First-principles data

compound & space group & case & method & m_e* [m_e] \\
\hline
HgCd2ZnS4 & Pmn21 & carriers: electrons & HSE06 with spin-orbit coupling where it matters, over all directions & 0.17 \\